Simulation summary

Crystal; Case; Theory; Remark; Result
amorphous Si₃N₄ with 4.3 NH₂/nm² and 4.3 NH/nm²; those unreacted N-H bonds that were held in place (7 per cell) around the step N-H* + Hf(NMe2)4 → N-Hf(NMe2)3* + HNMe2, 1.2 nm² supercell; finite-field PBEsol; "not checked against measurements; one small patch, and a learned potential made the glass; each bond is taken as a local mode"; total IR intensity of their stretching modes before the reaction step (electric field normal to the surface) 59 km/mol
α-cristobalite SiO₂(101) surface with 4.9 single silanol groups per nm²; those unreacted O-H bonds that were held in place (4 per cell) around the step Hf-O-H* + SiH(NMe2)3 → Hf-O-SiH(NMe2)2* + HNMe2 (earlier: HfCl4 binds at O-H and loses Cl as HCl, then H2O replaces the grafted group's Cl with OH, releasing HCl (three times)), 1.6 nm² supercell; finite-field PBEsol; "not checked against measurements; the product may have lower forms; each bond is taken as a local mode"; integrated molar absorption coefficient summed over their IR stretching bands (after the step, field normal to the surface) 31 km/mol
OH/4H-SiC(0001) (1 ML, Si on-top sites); those unreacted O-H bonds that were held in place (3 per cell) around the step O-H* + MoO2Cl2 → O-MoO2Cl* + HCl, 1.0 nm² supercell; finite-field PBEsol; "not checked against measurements; an idealized termination; the product may have lower forms; each bond is taken as a local mode"; integrated molar absorption coefficient summed over their IR stretching bands (after the step, field normal to the surface) 17 km/mol